formula; symmetry; case; theory; remark; result
N2H4 adsorbed on bare θ-TaN(0001), ending in Ta; -; coverage 1.12 per nm², intact; r2SCAN+rVV10; "the surface is metastable, as it has a lower form; at best metastable, as a reacted form is lower in r2SCAN+rVV10"; "shortest bond from adsorbate N to surface Ta 2.30 Å; largest change in N-N bond length on adsorption 0.034 Å; largest change in N-H bond length on adsorption 0.010 Å"
α-cristobalite SiO2(101) with 4.9 Si-H per nm²; -; etch step (*O)3SiH + HF(g) + NH3(g) → (*O)3SiF + H2(g) + NH3(g) (HF replacing H, with NH3 as the proton's relay), 1.63 nm² cell; r2SCAN+rVV10; -; change in the cell's outward dipole (after the step, with any gaseous product gone, from the surface before the step) -0.16 e Å
Ir; Fm-3m, No. 225; Ir-site V at the energy barrier top for 1/6[11-2] shear on (111); RPBE on r2SCAN geometries; not checked against measurements; "segregation energy (on the site nearest the fault plane, negative if bound) 0.094 eV; segregation energy (on the lowest site near the fault, negative if bound) -0.144 eV"
LuNi; Pnma, No. 62; r2SCAN structure, axes b < c < a; r2SCAN+SOC + Boltzmann transport with a constant mean free path; "the same calculation in r2SCAN missed its lab check; a component's sign depends on the scattering that is assumed; so anisotropic that a polycrystal's value can lie far from the mean"; "ordinary weak-field Hall coefficient at 295 K (negative if electron-like) (field along a) -0.483 ×10⁻¹⁰ m³/C; ordinary weak-field Hall coefficient at 295 K (negative if electron-like) (field along b) -0.420 ×10⁻¹⁰ m³/C; ordinary weak-field Hall coefficient at 295 K (negative if electron-like) (field along c) 1.58 ×10⁻¹⁰ m³/C; ordinary weak-field Hall coefficient at 295 K (negative if electron-like) (averaged over directions) 0.227 ×10⁻¹⁰ m³/C"
the gas-phase oxygen transfer MoOCl3 + CO → MoCl3 + CO2; -; -; CCSD(T)//ωB97X-D3(BJ); "the same calculation in ωB97M-V missed its lab check on activation energies; its basis overbinds saddles with such heavy atoms, so the barrier is probably too low"; activation enthalpy at 298 K (from separated reactants, quartet path) 274.5 kJ/mol
cobalt at a Σ = 17 (410)[001] symmetrical tilt boundary in an fcc copper bicrystal; -; one solute atom per 0.79 nm²; r²SCAN; this method missed its lab check; segregation energy from a substitutional site in bulk Cu (negative if bound) (most stable site) -0.12 eV
near-interfacial V_O defect containing 2 added H atoms, a-Al₂O₃ on a-InGaZnO₄; -; 1.5 Å into the amorphous InGaZnO4 from interface 1; r²SCAN; "one site in one model; the passivant doesn't stay bonded at the defect; this method missed its lab check"; "O-H bond length (charge state +4) 0.964 Å; harmonic O-H stretch wavenumber (charge state +4) 3728 cm-1; anharmonic O-H stretch wavenumber (charge state +4) 3535 cm-1; harmonic O-D stretch wavenumber (charge state +4) 2714 cm-1; anharmonic O-D stretch wavenumber (charge state +4) 2611 cm-1"
orthorhombic (Pca2_1) HfO₂(001) ferroelectric capacitor with Rh(111) electrodes at zero bias; -; 8 cation planes thick, fcc Rh strained to fit the film, abrupt single-domain model, polarization counted from cubic fluorite, planes counted from the interface that the polarization points away from; r2SCAN+rVV10; "not checked against measurements; the electrode is strained by up to 5.8%"; "mean cation Bader charge in cation plane 1 2.57 e; mean cation Bader charge in cation plane 2 2.65 e; mean cation Bader charge in cation plane 3 2.65 e; mean cation Bader charge in cation plane 4 2.65 e; mean cation Bader charge in cation plane 5 2.66 e; mean cation Bader charge in cation plane 6 2.66 e"
polar orthorhombic HfO₂; Pca2₁, No. 29; oxygen divacancy, charge -1, spin 1/2, on the O site with 4 Hf at a mean 2.18 Å and the O site with 4 Hf at a mean 2.18 Å, about C1 symmetry, nucleus: Hf with 6 O at 2.06 to 2.22 Å, 3.4 Å from the atom with the most spin; PBEsol on HSE06 geometries; "this charge is never the stable one; the electron may be partly the host's own"; net spin on the atom (in its Voronoi cell) 0.053 electrons
Al adatom on the (311) surface of fcc Al; -; ideal cut; GGA-PBEsol; not checked against measurements; formation energy (against the bulk) 0.24 eV
interstitial H in amorphous In-Sn-O with an In/Sn atomic ratio of 9/1; -; 153-atom sample no. 5, Fermi level at the conduction band minimum, against ½H2; HSE; "a learned potential made the glass; not checked against measurements"; "formation energy at the most stable site (charge +1) -1.43 eV; formation energy at the most stable site (charge -1, counting only the hydride at -1) 1.61 eV; formation energy at the most stable site (charge -1, as a hydroxyl beside two trapped electrons) 1.00 eV"
the gas-phase dissociative electron attachment e⁻ + GeHBr → GeBr + H⁻; -; -; PBE0-D3(BJ)//ωB97X-D3(BJ); not checked against measurements; thermochemical threshold energy at 0 K 2.07 eV
gas-phase reaction Zr(N(CH3)2)4 + cyclo[CH2SiH2CH2SiH2] → Zr(CH2SiH2CH2SiH2N(CH3)2)(N(CH3)2)3; -; "second reactant: a molecular model of a carbosilane ring of two Si; surface modeled: a low-k organosilicate"; ωB97X-D3(BJ); another of the model's groups binds in the highest saddle, which may lie too low; "activation entropy at 298 K and 1 bar (from separated reactants, singlet path) -229.5 J/(mol K); zero-point contribution to the activation enthalpy (from separated reactants, singlet path) 14.8 kJ/mol"
HfSiO₄/Si(001) stack; -; "Si atom (bonded to 1 H at 1.48 Å and 3 Si at 2.34 to 2.38 Å; 0.6 Å into the Si from the interface) in a stack"; HSE06 ΔSCF; "atoms' shifts narrowly missed their lab check; one small model of the interface; the frozen core made Si's shifts 12% too large in test molecules"; core-level Si 2p binding-energy shift (relative to the mean line inside the Si) -0.03 eV
(2×1)-reconstructed Si(100) surface with each dimer atom capped by a single F; -; etch step (*Si)2(*SiF)Si• + FNO(g) → (*Si)2(*SiF)SiF + NO(g) (the dangling bond taking F from FNO), 1.18 nm² cell; HSE06-D3(BJ)//r2SCAN+rVV10 with a ωB97M-V cluster correction; "r2SCAN+rVV10 missed its lab check on barriers; no saddle was found; other bonds change too; semilocal DFT tends to lower or remove radicals' barriers"; overall barrier (largest rise from any state to a later one, desorption included) 0.94 eV
defect complex of Sn_Zn and H near the interface of amorphous Al₂O₃ on amorphous InGaZn₄O₇; -; 2.3 Å into the amorphous InGaZn4O7 from interface 1; TASK; "one site in one model; one charge is only metastable; the glass itself may hold the carrier; the same calculation in HSE06 missed its lab check"; transition level above valence band of amorphous InGaZn4O7 (+3/+2) 2.65 eV
gaseous VI4; -; name: vanadium tetraiodide; ωB97M-V without VV10//ωB97X-D3(BJ); not checked against measurements; mean static electronic polarizability 28.1 Å³
amorphous Al2O3 with 7.2 OH per nm²; -; reaction O-H* + AsH3 → O-AsH2* + H2, 1.11 nm² cell, gas at 10 Pa; transition-state theory on ωB97M-V//r2SCAN+rVV10; "not checked against measurements; a product has no bond to the surface, and might desorb; includes a surface proton's move; one patch of a glass that a learned potential made; the slab has a lower form"; log10 of the rate constant of desorption of the gaseous product in s⁻¹ (250 °C) 12.9
NbRhP; Pnma, No. 62; r2SCAN structure, axes b < a < c; r2SCAN+SOC + Boltzmann transport with a constant mean free path; not checked against measurements; "transverse orbital magnetoresistance Δρ/ρ (averaged over three axes, with field times mean free path at 100 T nm) 3.2 %; transverse orbital magnetoresistance Δρ/ρ (averaged over three axes, with field times mean free path at 1000 T nm) 69 %; longitudinal orbital magnetoresistance Δρ/ρ (averaged over three axes, with field times mean free path at 100 T nm) 1.4 %; longitudinal orbital magnetoresistance Δρ/ρ (averaged over three axes, with field times mean free path at 1000 T nm) 27 %"
H impurity in the Σ19 (116)[1-10] symmetric tilt boundary of bcc molybdenum; -; interstitial, 3.27 solute atoms per nm²; LAK + Landauer transport; "the same calculation in r2SCAN missed its lab check on pure metals' clean boundaries; may not be converged"; "specific resistance added to the clean boundary's -0.046 fΩ m²; specific resistance 0.850 fΩ m²; mean electron reflection probability 50.4 %; Landauer conductance per area 0.5928 ×10¹⁵ S/m²"
Ge; -; divacancy (V2), at the measured lattice, charge -3, spin 1/2, about C1 symmetry, nucleus: Ge with 4 Ge at 2.46 to 2.52 Å, 5.63 Å from the atom with the most spin; HSE; "probably depends on the cell's size; sensitive to the k-mesh"; "net spin on the atom (in its Voronoi cell) 0.043 electrons; net s spin on the atom (in its PAW sphere) 0.007 electrons; net p spin on the atom (in its PAW sphere) 0.017 electrons; net d spin on the atom (in its PAW sphere) 0.001 electrons"
the gas-phase dissociation ZnCl(dmp) → ZnCl + dmp; -; dmp: 3-dimethylaminopropyl; PBE0-D3(BJ)//ωB97X-D3(BJ); not checked against measurements; bond dissociation energy at 0 K 3.44 eV
MnP-type NiSi; Pnma, No. 62; -; r²SCAN; not checked against measurements; "share of the Fermi surface area (open sheets) 49 %; share of the Fermi surface area (closed electron pockets) 51 %"
Ti(OtBu)4 adsorbed on bare C54-TiSi2(001); -; coverage 0.64 per nm², intact; r2SCAN+rVV10; "partly dissociated, with a bond stretched by over 18%; the thin slab distorts; the surface is metastable, as it has a lower form"; "net Bader charge on the adsorbate -0.77 e; work function change on adsorption -0.61 eV"
CCCC* dissociation to 2 C2* on the Si termination of CoSi₂(111); -; -; rev-vdW-DF2; the surface itself rearranges; "C-C distance in the transition state (breaking bond) 2.16 Å; magnitude of the transition state's imaginary frequency (rigid slab) 319 cm-1; net Bader charge on the adsorbate in the transition state -3.71 e; zero-point correction to the forward barrier -0.07 eV"
a-InGaZnO₄ (cooling rate 270 K/ps); -; "Ga atom (with a share of the trapped electrons; neighbours O at 1.85, 1.92 and 1.95 Å; nearest metal In at 2.62 Å; 2.16 Å from the defect) at an O vacancy holding one H (charge -1; as H on metal; the missing O was bonded to 1 In, 1 Ga and 2 Zn; nearest metals Zn at 1.8 Å, In at 2.0 Å, Ga at 2.2 Å, Zn at 2.3 Å and In at 3.4 Å)"; r2SCAN ΔSCF; "not checked against measurements; a learned potential made the glass; it may ionize in a larger cell; metals trap two of the electrons, and in HSE06 such forms are almost never as stable as charge +1; includes a lasting rearrangement of the glass; without the cell's charged background, about 0.2 eV higher per unit of positive charge"; core-level Ga 2p binding-energy shift (relative to its element's mean in the defect-free film) -0.64 eV
free-standing TiO₂ in the rutile structure (P42/mnm, (101) slab, thickness = 6 cation layers); -; 2×1 cell, with 5 H2O taken up on each face per 50 Å² cell; PBEsol on r2SCAN+rVV10 geometries; the same calculation in r2SCAN+rVV10 missed its lab check; "surface energy (mean of both faces, relative to the crystal and free H2O at 0 K) -0.6 J/m2; energy change from the bare film (per H2O taken up, negative if favorable) -1.101 eV"
reaction LaI₂(g) + e⁻ → LaI(g) + I⁻(g); -; -; B2GP-PLYP-D3(BJ)//ωB97X-D3(BJ); "not checked against measurements; a ground state's spin is unsure"; thermochemical threshold energy at 0 K 1.06 eV
a-In–Ga–Zn–O with cation ratio In:Ga:Zn = 5:1:6; -; O atom (bonded to 3 In and 1 Zn at 1.94 to 2.20 Å), defect-free, quenched sample 1; LAK on r2SCAN geometries; "such values missed their lab check; a learned potential made the glass"; quadrupole coupling C_Q of ¹⁷O 2.69 MHz
wurtzite Al₀.₆₇Sc₀.₃₃N alloyed with Ca and Hf at 2.08% and 2.08% of the cation sites, respectively; -; stress-free, one quasi-random Al30Sc16HfCaN48 cell; r²SCAN; -; "static permittivity perpendicular to c (at fixed strain) 9.65; static permittivity along c (at fixed strain) 13.34"
OSG (SiCOH) with a Si-CH₂-Si to Si-O-Si ratio of 1:3 (Si₃₂C₁₆O₄₈H₃₂ cell); -; one CH4 molecule, at one cell's bottleneck, centred 1.63 Å from the nearest atom of the undisturbed glass, closest contact H to H 1.97 Å, at the transition state; r2SCAN+rVV10; "the glass is a bond-switching model; one of the path's saddles is unconfirmed, so the barrier may be too low"; "harmonic wavenumber of the guest with the glass held still (13th highest mode) 240 cm-1; harmonic wavenumber of the guest with the glass held still (14th highest mode) 130 cm-1"
clean GaN(10-10) slab; -; "surface Ga atom (bonded to 3 N, and to S of the adsorbate; 0.1 Å above the adsorbate-free surface's top heavy atom) beside reacted EtSH (split into C2H5S (on Ga) and H (on N)), coverage 1.01 per nm²"; r2SCAN ΔSCF on r2SCAN+rVV10 geometries; "its lab check passed, but had no case like this; other products may be lower"; "core-level Ga 2p3/2 binding-energy shift (relative to the substrate's own line) 0.28 eV; initial-state part of the Ga 2p3/2 shift (relative to the substrate's own line) 0.19 eV; final-state (screening) part of the Ga 2p3/2 shift (relative to the substrate's own line) 0.09 eV"